| Compound | Symmetry | System | Theory | Remark | Result |
|---|---|---|---|---|---|
| ZnInGaO4 (indium gallium zinc oxide) | R3m, #160 | Ag_Zn | r2SCAN with HSE06 band edges | less sure for a partly filled d or f shell; the host's gap may be too narrow; this method missed its lab check | (+1/0) thermodynamic transition level above the valence band edge 1.33 eV; (+1/0) thermodynamic transition level below the conduction band edge 1.70 eV; (0/-1) thermodynamic transition level above the valence band edge 2.38 eV; (0/-1) thermodynamic transition level below the conduction band edge 0.65 eV |
| bond scission in Mo(NH)(CO)3* to give Mo(NH)(CO)2* and CO* on a β-Mo2N(001) slab terminated by Mo and N atoms | - | - | harmonic transition-state theory on RPBE//rev-vdW-DF2 | only an estimate, as no saddle converged | log10 kf(200 °C) in s⁻¹ 9.5; log10 kf(300 °C) in s⁻¹ 10.1; log10 kf(400 °C) in s⁻¹ 10.5; log10 kb (s⁻¹ per site, unit coverages) at 300 °C 9.4 |
| quartz (silicon dioxide) | P3221, #154 | As_Si–F_i complex, charge 0 | DFT (r2SCAN) | - | Bader effective charge of an individual Si atom at a distance of 3.5 Å from the defect center 3.23 e; Bader effective charge of an individual O atom at a distance of 3.5 Å from the defect center -1.61 e; Bader effective charge of an individual Si atom at a distance of 3.6 Å from the defect center 3.24 e; Bader effective charge of an individual Si atom at a distance of 3.8 Å from the defect center 3.24 e; Bader effective charge of an individual Si atom at a distance of 4.0 Å from the defect center 3.23 e; Bader effective charge of an individual O atom at a distance of 5.3 Å from the defect center -1.61 e |
| dissociation of adsorbed N(CH3)3 into CH3N(CH2)CH3* and H* on Al-terminated Al3Ti(110) | - | - | harmonic transition-state theory on RPBE//rev-vdW-DF2 | - | log10 kf(200 °C) in s⁻¹ -3.8; log10 kf(300 °C) in s⁻¹ -0.9; log10 kf(400 °C) in s⁻¹ 1.2; common logarithm of the reaction probability per molecule striking the surface from the gas at 300 °C -15.9 |
| Ru(0001) slab with an ordered (2×2) overlayer of O adatoms in threefold hcp positions (¼ monolayer) | - | surface Ru atom (bonded to 9 Ru, and to Ga of the adsorbate; 1.2 Å below the adsorbate-free surface's top heavy atom) beside reacted GaCl3 (split into ClGa (on Ru) and 2 × Cl (on Ru)), coverage 0.99 per nm² | r2SCAN on r2SCAN+rVV10 geometries | other products may be lower | Q_Bader of Ru (ground state) -0.11 e; Bader charge on core-ionised Ru, counting the hole's positive charge -0.41 e |
| cubic diamond (carbon) | - | O_C | G0W0@r2SCAN + r2SCAN relaxation energies | a charge may not be stable; an unsure finite-size correction; the host's gap may be too narrow; not converged with the cell's size; not checked against measurements | (-1/-2) thermodynamic transition level above the valence band edge 5.65 eV |
| Ga2O3 (gallium(III) oxide) | C2/m, #12 | cleavage along the (100) plane, β-gallia-type structure, axes b < c < a, β = 104°, cut between atomic planes 1.83 Å apart, with O outermost on both sides | PBEsol on rescaled r2SCAN geometries | not checked against measurements | relaxed cleavage energy (sum over both faces, 1×1 cell) 1.197 J m-2; unrelaxed work of separation (both surfaces combined) 1.637 J m-2; rigid-block cohesive strength estimated at the separation of maximum traction in r2SCAN 15.4 GPa |
| non-crystalline In–Ga–Zn oxide with [In]:[Ga]:[Zn] = 3:1:2 | - | O atom (bonded to 2 In and 2 Zn; to 3 In and 1 Zn without the defect; 3.67 Å from the defect) at interstitial H (charge +1; as a hydroxyl; nearest metals Zn at 2.4 Å, In at 2.5 Å, Ga at 2.6 Å, Ga at 2.9 Å and In at 2.9 Å) | DFT (r2SCAN) | such values missed their lab check; a learned potential made the glass; includes a lasting rearrangement of the glass | ¹⁷O C_Q -2.45 MHz; EFG asymmetry parameter η 0.89 |
| TiF3-NH2 (solvent: water) | - | before any attack on the bond shown by the dash | ωB97M-V/SMD//B3LYP-D4 | - | Ti(central)–N(leaving) Wiberg index 1.2; partial charge on the central Ti from IAO population analysis 1.67 e; charge of the departing N atom in the intrinsic atomic orbital basis -0.86 e; orbital energy of the HOMO -10.510 eV; lowest unoccupied MO energy (orbital may be spatially diffuse) 0.064 eV |
| a-Al2O3 with an OH site density of 7.2 sites/nm² | - | reaction AlMe3 → AlMe2* + Me* (AlMe3 = trimethylaluminium) at a full inhibitor layer of aniline (bound by aniline + OH* → C6H6N* + H2O; 4.5 per nm²), less one molecule per cell,, 1.11 nm² cell, gas at 10 Pa | transition-state theory on r2SCAN+rVV10 | not checked against measurements; one patch of a glass that a learned potential made; the product can fall back, so it assumes a further step that takes 1 s; the slab has a lower form; with estimated vibrations | log10 of the site-normalised net rate (s⁻¹) at 150 °C, parallel reactions not considered -2.2; log10 of the site-normalised net rate (s⁻¹) at 250 °C, parallel reactions not considered -4.7; log10 of the site-normalised net rate (s⁻¹) at 350 °C, parallel reactions not considered -6.4 |
| amorphous In-Zn oxide (In:Zn = 1:3) | - | Zn atom (neighbours O at 1.96, 1.98, 2.02 and 2.03 Å; nearest metal Zn at 2.67 Å; 3.21 Å from the defect) at interstitial H (charge +1; as a hydroxyl; nearest metals Zn at 2.5 Å, Zn at 2.5 Å, Zn at 2.6 Å, Zn at 2.6 Å and Zn at 2.6 Å) | r2SCAN ΔSCF | not checked against measurements; a learned potential made the glass; includes a lasting rearrangement of the glass; without the cell's charged background, about 0.2 eV higher per unit of positive charge | Zn 2p binding energy relative to the average for zinc in the defect-free film -0.13 eV |
| O + Ag system (two neutral atoms in free space) | - | lowest electronic state found, head-on collision, by centre-of-mass energy | scalar-relativistic LDA | not checked against measurements | internuclear separation at closest approach for E = 1 eV 1.452 Å; internuclear separation at closest approach for E = 3 eV 1.391 Å; internuclear separation at closest approach for E = 10 eV 1.260 Å; internuclear separation at closest approach for E = 30 eV 1.085 Å; internuclear separation at closest approach for E = 100 eV 0.855 Å; internuclear separation at closest approach for E = 300 eV 0.653 Å |
| wurtzite Al0.67Sc0.33N with Ga on 16.7% of the cation sites | - | (0001) film at +2% biaxial strain, one quasi-random Al24Sc16Ga8N48 cell, uniform polarization reversal through the layered hexagonal structure | HSE06 on r2SCAN+rVV10 geometries | not checked against measurements | ΔEsw (switching barrier) 155.4 meV per formula unit |
| R-type H-MoTe2 homobilayer undergoing interlayer translation from AbA BcB to AbA CaC registry | - | at +4% biaxial strain, sites lettered from the bottom, anions in capitals | rev-vdW-DF2 | not checked against measurements | fixed lattice constant (a = (1 + ε)a_monolayer at the applied strain ε) 3.664 Å; change in the electrostatic potential offset (upper vacuum plateau minus lower) 153.8 mV; switchable P_2D (half the absolute change in vertical dipole per area) 0.681 pC/m; monolayer C11^2D 65.5 N/m; monolayer C12^2D 16.2 N/m |
| CH on O-precovered Ir(111) (5.8 O/nm²) | - | 1.03 nm² cell | optB88-vdW//rev-vdW-DF2 | the same calculation in rev-vdW-DF2 missed its lab check on clean surfaces | ΔEf [CH4(g)/H2(g) reference] 0.96 eV; coverage-induced change in adsorption energy from the clean surface (positive if weaker) 0.47 eV |
| HfZrO4 | P-1 | As on Zr's site, an ordered alloy | DD-RSH-CAM | this method missed its lab check | highest stable charge q 1 e; q_min (lowest stable charge state) -1 e |
| atomic nitrogen incorporated interstitially just below the Al-terminated (110) facet of Al3Ta | - | 1.4 N atoms/nm², most stable site up to 2.15 Å deep | r2SCAN+rVV10 on rescaled rev-vdW-DF2 geometries | the same calculation in rev-vdW-DF2 missed its lab check on pure metals | energy of absorption per N atom from NH3 gas with release of 3/2 H2 gas (negative if exothermic) 1.24 eV; relative energy (on-surface nitrogen taken as zero) 1.13 eV |
| InAs | F-43m | intrinsic stacking fault on (111), under 2% tensile biaxial strain in the plane | PBEsol on r2SCAN geometries | not checked against measurements | fault energy per unit area 38.8 mJ/m² |
| intermediate in the Ir(SiH3)(CO)3 + CH3CHCH2 channel of the gas-phase Ir(CH2CHCH2)(CO)3 + SiH4 reaction | - | singlet, whose only reacting bonds are the old Ir-C and the new Ir-Si | r2SCAN-D4//ωB97X-D3(BJ) | not checked against measurements | ΔH(298 K) relative to separated reactants -32.1 kJ mol⁻¹ |
| amorphous Ga-Zn oxide (Ga:Zn = 2:1) | - | O atom (bonded to 3 Ga at 1.86 to 1.91 Å) (the higher in coupling of 2 such), defect-free, quenched sample 2 | r2SCAN with semicore states | such values missed their lab check; a learned potential made the glass | ¹⁷O C_Q 5.69 MHz |
| otherwise Cl-covered Si(001)-2×1 | - | reaction Si3H8(g) → SiH(SiH3)2* + H* (dissociative adsorption) at the two atoms of one dimer (bare Si and bare Si), 2.36 nm² cell | transition-state theory on HSE06-D3(BJ)//r2SCAN+rVV10 with a ωB97M-V cluster correction | r2SCAN+rVV10 missed its lab check on barriers | log10 of the rate constant (s⁻¹) for reaction from the adsorbed state at 800 °C 11.1; log10 of the rate constant (s⁻¹) for reaction from the adsorbed state at 1000 °C 11.4 |
| Mn (isolated adatom) on HfO2 (monoclinic, bare (-111) face) | - | unreacted with the surface | r2SCAN+rVV10 | this method missed its lab check; rests on an intact structure that is metastable against reacting with the surface | adatom binding energy Eb, free-atom reference (positive = bound) 1.52 eV |
| dissociation of adsorbed CH3C(C)CH into adsorbed CH3CC and CH on the Si-terminated TaSi2(10-12) surface | - | - | harmonic transition-state theory on RPBE//rev-vdW-DF2 | - | log10 kf(200 °C) in s⁻¹ -4.2; log10 kf(300 °C) in s⁻¹ -1.2; log10 kf(400 °C) in s⁻¹ 0.9; log10 kb (s⁻¹ per site, unit coverages) at 300 °C 1.9 |
| third intermediate in the aqueous oxidation of the In-As bond of In(OH)2(H2O)-AsH2 (a cluster model of InAs) by H2O2 with H3O⁺ | - | 3 further explicit waters, etchant at 1 mol/L, its parts already together, multistep oxidation; at this point: with the bond whole and a new group other than water on the metal after the oxidant has split | B3LYP-D4/C-PCM | - | internuclear distance of the scissile In–As bond to the leaving group 2.665 Å |